compound; system; method; remark; result
free-standing (-111) slab of monoclinic (P21/c) Hf0.5Zr0.5O2 with 5 cation layers; alternating Hf/Zr layers, coverage of 4 H2O per 44 Å² surface cell on each side; r2SCAN+rVV10; "not checked against measurements; some molecules are loosely bound and turn easily; sensitive to the arrangement of H"; "mean bond length of oxygen with 3 cation neighbours on the face of higher vacuum level E_vac 2.13 Å; mean atoms-in-molecules (AIM) charge per O atom bonded to 3 cations at the face whose vacuum level lies higher -1.32 e; mean bond length of oxygen with 4 cation neighbours on the face of higher vacuum level E_vac 2.18 Å; mean atoms-in-molecules (AIM) charge per O atom bonded to 4 cations at the face whose vacuum level lies higher -1.35 e; mean bond distance of OH attached to 1 cation on the side with the higher vacuum level 2.17 Å; mean q_Bader of OH bound to 1 cation (face with higher E_vac) -0.70 e"
unsupported (111) nanosheet comprising 5 cationic layers of c-HfO2 (Fm-3m); symmetry-restricted, without adsorbates; r2SCAN+rVV10; "not checked against measurements; keeps its phase only while its symmetry is held"; "⟨M–O⟩ bond length of 3-coordinated surface O atoms 2.20 Å; mean Bader charge qB of μ_3-O at the surface -1.35 e; ⟨M–O⟩ bond length of 4-coordinated surface O atoms 2.17 Å; mean Bader charge qB of μ_4-O at the surface -1.35 e"
free-standing ZrO2 slab (parent phase: polar orthorhombic Pca21, orientation: (011), cation layers: 8); polar axis: c, adsorbed H2O: 3 per face, cell area: 38 Å²; r2SCAN+rVV10; not checked against measurements; "mean bond length of oxygen with 3 cation neighbours on the positively polarised face 2.10 Å; mean QTAIM charge of O with 3 nearest-neighbour cations at the polarisation's positive face -1.31 e; mean bond distance to the cation for 1-coordinate OH on the positively polarised face 2.11 Å; mean net charge from Bader analysis of OH with 1 cation neighbour on the polarisation's positive face -0.70 e; mean bond length ⟨d⟩ between OH and its 2 cation neighbours on the face with positive bound charge 2.20 Å; ⟨q_Bader⟩ for OH coordinated by 2 cations on the positive polar face -0.72 e"
unsupported (0001) nanosheet of 6 cation layers taken from the wurtzite polymorph of ZnO (P6_3mc); bare, faces named by its polarization as cut; r2SCAN+rVV10; "not checked against measurements; the film left that phase as it relaxed, and what it became depends on the search"; "mean bond length of oxygen with 3 cation neighbours on the positively polarised face 1.87 Å; mean QTAIM charge of O with 3 nearest-neighbour cations at the polarisation's positive face -1.26 e"